{"compound": "Rh(100) slab with an AlF adsorbate layer", "system": "supercell area of 1.16 nm²", "method": "harmonic free energies on r2SCAN+rVV10//rev-vdW-DF2", "remark": "not checked against measurements; rough, and ignores reactions; a lower bound, as no denser layer was counted", "thermodynamic equilibrium coverage (T = 200 °C, p = 10 Pa AlF) [per nm²]": 13.8, "thermodynamic equilibrium coverage (T = 300 °C, p = 10 Pa AlF) [per nm²]": 13.8, "thermodynamic equilibrium coverage (T = 400 °C, p = 10 Pa AlF) [per nm²]": 13.8}